Pr2Ni2ON3 [Fmmm, #69] by GGA-PBEsol => mean bond length at the N site for 2-fold coordination 1.874 Å